Calculated properties

DFT (LDA) gives In2SbP (P-4m2, #115) an alloy formation enthalpy from the F-43m parent compounds InP and InSb of 49.22 meV per atom.

DFT (LDA) gives In4Sb3P (P-43m, #215) an alloy formation enthalpy from the F-43m parent compounds InP and InSb of 33.27 meV per atom.